Calculated properties

| Compound | Space group | Case | Functional | Remark | Result |
|---|---|---|---|---|---|
| LaAgSi | I41md | +2.4% biaxial strain parallel to (001) | mBEEF | - | DOS within ~0.2 eV of E_F 0.602 states/eV per atom; total energy per atom referenced to zero strain 8.967 meV per atom; mean in-plane stress (negative in compression) 2.579 GPa |
| Ta2AsP | Imm2 | - | BEEF-vdW | - | DOS within ~0.2 eV of E_F 0.142 states/eV per atom |
| TiGe | P63/mmc | - | HSE06 | - | DOS within ~0.2 eV of E_F 0.288 states/eV per atom; average Fermi velocity 4.195 10⁵ m/s |
| Ag3BiSe4 | P-43m | - | r2SCAN | - | DOS within ~0.2 eV of E_F 0.567 states/eV per atom |
| Ba3SrN4I2 | P1 | - | r2SCAN | - | DOS within ~0.2 eV of E_F 0.456 states/eV per atom |
| TaNbW2 | Imm2 | - | HSE06 | - | DOS within ~0.2 eV of E_F 0.602 states/eV per atom; average Fermi velocity 6.182 10⁵ m/s |
| VWNbC3 | Imm2 | - | OFR2 | - | DOS within ~0.2 eV of E_F 0.519 states/eV per atom |
| Zr2PtAl3 | Cmmm | - | r2SCAN+SOC | - | DOS within ~0.2 eV of E_F 0.546 states/eV per atom |
| hafnium indium carbide MAX phase | - | pressurized to 8 GPa | LDA | - | DOS within ~0.2 eV of E_F 0.240 states/eV per atom |
| YMnSi | P4/nmm | - | HSE06 | - | DOS within ~0.2 eV of E_F 0.306 states/eV per atom; electron spin polarization in an energy window around E_F -60.56 %; maximum site-projected spin moment 4.212 μ_B |
| TiNb2 | I4/mmm | - | N12 | - | DOS within ~0.2 eV of E_F 1.814 states/eV per atom; average Fermi velocity 3.216 10⁵ m/s; Drude plasma energy ħω_p averaged over directions 6.183 eV; basal-plane Drude plasma energy ħω_p 6.682 eV; intraband plasma frequency ω_p (E ∥ c) 5.041 eV; bulk resistivity × MFP, directional mean 5.041 10⁻¹⁶ Ω m² |
| SnSi2 | Imma | pressurized to 2 GPa | PBEsol | - | DOS within ~0.2 eV of E_F 0.156 states/eV per atom |
| MgZn2Ir | Fm-3m | - | r2SCAN | - | DOS within ~0.2 eV of E_F 0.352 states/eV per atom; average Fermi velocity 8.732 10⁵ m/s; Drude plasma energy ħω_p averaged over directions 7.260 eV; bulk resistivity × MFP, directional mean 8.753 10⁻¹⁶ Ω m² |
| Y2TeS | R3m | - | PBEsol | doubtful: the average over energy may be far from the value at the Fermi level itself, and can even change the other way | DOS within ~0.2 eV of E_F 0.175 states/eV per atom |
| Nb3HfCN3 | P4mm | - | PBEsol | - | DOS within ~0.2 eV of E_F 0.421 states/eV per atom; shear modulus (VRH average) 167.8 GPa; isotropic Young's modulus in the Voigt–Reuss–Hill (VRH) scheme 426.6 GPa; elastic stiffness c11 561.9 GPa; elastic stiffness c12 268.4 GPa; elastic stiffness c13 126.5 GPa |
| Ga2PN | P4/mmm | +2.4% biaxial strain in the (001) plane, other dimensions held | r2SCAN | - | DOS within ~0.2 eV of E_F 0.452 states/eV per atom; average Fermi velocity 4.959 10⁵ m/s; total energy per atom referenced to zero strain 14.49 meV per atom; mean in-plane stress (negative in compression) 6.653 GPa |
| half-Heusler LiAlGe | - | - | PBEsol | - | DOS within ~0.2 eV of E_F 0.031 states/eV per atom |
| Mo6B3C | Amm2 | - | HSE06 | - | DOS within ~0.2 eV of E_F 0.384 states/eV per atom |
| Ti4SeS | P-6m2 | - | HSE03 | doubtful: the average over energy may be far from the value at the Fermi level itself, and can even change the other way | DOS within ~0.2 eV of E_F 0.497 states/eV per atom |
| SrCaLa4In2N2 | I4/mmm | +3.6% strain applied along the [110] axis | r2SCAN+SOC | - | DOS within ~0.2 eV of E_F 0.367 states/eV per atom; total energy per atom referenced to zero strain 10.18 meV per atom; uniaxial stress (+ tensile, − compressive) 3.297 GPa |
| GaY2BP4 | Pm | - | MGGAC | - | DOS within ~0.2 eV of E_F 0.134 states/eV per atom |
| Sm3CoSn | Pm-3m | - | r2SCAN | doubtful | DOS within ~0.2 eV of E_F 1.766 states/eV per atom; electron spin polarization in an energy window around E_F 89.84 %; maximum site-projected spin moment 5.503 μ_B |
| Co2Fe3 | C2/m | +2.4% equibiaxial strain in (001), other strain components zero | HSE06 | - | DOS within ~0.2 eV of E_F 0.260 states/eV per atom; electron spin polarization in an energy window around E_F -9.47 %; maximum site-projected spin moment 3.157 μ_B; total energy per atom referenced to zero strain 16.19 meV per atom; mean in-plane stress (negative in compression) 8.465 GPa |
| RhPt2Zn | I-4m2 | - | WC | - | DOS within ~0.2 eV of E_F 1.251 states/eV per atom; average Fermi velocity 2.102 10⁵ m/s |